Calculated properties

rhombohedral ZnMoN2 [R3m, no. 160] by r²SCAN => mean atomic volume 9.8 A^3/atom
Ca3RuCu2 [P21/m] by r²SCAN => mean atomic volume 25.2 A^3/atom
monoclinic ordered MgTe0.8S0.2 [P2_1/m, no. 11] by r2SCAN+rVV10 => mean atomic volume 24.4 A^3/atom
monoclinic Sr6Ge [P2_1/m, no. 11] by r²SCAN => mean atomic volume 47.0 A^3/atom
Zr3P6O17F8 [P21/m] by r2SCAN+rVV10 => mean atomic volume 13.5 A^3/atom
triclinic LaYCrO6 [P-1, no. 2] by r²SCAN => mean atomic volume 13.4 A^3/atom
orthorhombic Y2Cr2S5 [Pca2_1, no. 29] by r2SCAN+rVV10 => mean atomic volume 19.8 A^3/atom
orthorhombic MgHfAl [Imma, no. 74] by r²SCAN => mean atomic volume 19.0 A^3/atom